Compound & Case & Method & Remark & Result \\
\hline
methyl-functionalized amorphous SiO$_{2}$ (model of SiOCH) with 2.8 Si-CH$_{3}$/nm² and 1.4 OH/nm² & reaction O-H* + Hf(NMe2)4 → O-Hf(NMe2)3* + HNMe2 (Hf(NMe2)4 = tetrakis(dimethylamido)hafnium) at a full inhibitor layer of butylphosphonic acid (bound by BuPO3H2 + OH* → PC4H10O3* + H2O; 0.7 per nm²), A = 1.45 nm² per cell & optB88-vdW//r2SCAN+rVV10 & not checked against measurements; one patch of a glass that a learned potential made; the slab may have a lower form & adsorbed-product state energy with respect to the isolated reactants -1.90 eV; net reaction energy with reactants and products at infinite separation -1.12 eV \\
the reaction Al(CH3CH(CH2)CH3)2I* → Al(CH3CH(CH2)CH3)2* + I* on Al-terminated θ-CuAl2(001) & - & r2SCAN+rVV10//rev-vdW-DF2 & this method puts whole depositions too far uphill & ΔE of reaction with adsorbates at infinite separation 0.14 eV \\